HSE06 run on Cs₂Li₂TiO₄ (space group P1̄, No. 2) finished: calculated min. direct gap = 5.63 eV, calculated SOC-corrected band gap = 5.50 eV, crystallographic density D_x = 4.18 g cm⁻³, energy relative to competing phases = -11 meV/atom
r²SCAN run on InMo₃Te₃ (space group P6₃/m, No. 176) finished: G = 21 GPa, Young's modulus = 53 GPa
PBEsol run on NiAs-type IrSb finished: magnetic moment per atom = 0.00 Bohr magnetons per atom
r²SCAN run on WOF4 (space group I4) finished: G = 12 GPa, Young's modulus = 27 GPa
Boltzmann equation in r2SCAN run on Sc₂PtB₃C₃Bi (space group R3, No. 146), temperature: 300 finished: minimum over directions of the r2SCAN lattice thermal conductivity (LTC) at 300 K = 3.84 W m-1 K-1, ratio of the largest to the smallest principal lattice thermal conductivity at 300 K calculated with r2SCAN = 6.6, mean relative phonon linewidth at 300 K (r2SCAN) = 1.0 %, off-diagonal share of the lattice thermal conductivity at 300 K from r2SCAN Boltzmann transport = 1.45 %
r²SCAN run on NiPb₂ (space group P4₂/mnm, No. 136) finished: ratio of the second-largest to the largest principal plasma energy = 0.91, solar absorptivity of a planar surface = 35 %, light transmittance τ_v of a layer of thickness 10 nm under daylight illumination = 15 %, quasi-static Q_LSPR (−ε_1/ε_2) at 633 nm = 0.22, reflectivity at 633 nm = 62 %, polarised reflectance contrast ΔR at 633 nm = 6 points
Boltzmann equation in r2SCAN+rVV10 run on CdTeO₃ (space group Pbca, No. 61), temperature: 300 finished: average κ_L at 300 K (BTE, r2SCAN) = 1.14 W m-1 K-1, lattice contribution to the thermal conductivity along the least conducting axis at 300 K, calculated by solving the BTE with the r²SCAN functional = 0.71 W m-1 K-1, max-to-min anisotropy ratio of the phonon thermal conductivity at 300 K from r²SCAN BTE calculations = 1.96, mean phonon Γ/ω (r2SCAN+vdW, 300 K) = 4.3 %, off-diagonal share of the phonon thermal conductivity at 300 K (r2SCAN including dispersion interactions) = 28 %
r²SCAN run on Na2GeS3 (space group Aea2) finished: volume per atom = 23.4 Å^3/atom